Calculated properties

1. C2NSe3Zr6 (space group C2/m), iodine-for-selenium substitution (site 1 of 2), 1 in every 9 substituted: HISS electronic density of states near the Fermi level (within about 0.4 eV) 0.352 states/eV per atom
2. monoclinic C5Nb6, bismuth-for-niobium substitution (site 2 of 2), 1 in every 18 substituted: BEEF-vdW electronic density of states near the Fermi level (within about 0.4 eV) 0.340 states/eV per atom
3. MoReS8V2 (space group Pmm2), neutral interstitial hydrogen, supercell size: 24 atoms: HSE06 hybrid DFT electronic density of states near the Fermi level (within about 0.4 eV) 0.127 states/eV per atom
4. Ge6Ni6Zr (space group P-31m), gallium-for-germanium substitution (site 2 of 3), 1 in every 18 substituted: SOGGA electronic density of states near the Fermi level (within about 0.4 eV) 0.642 states/eV per atom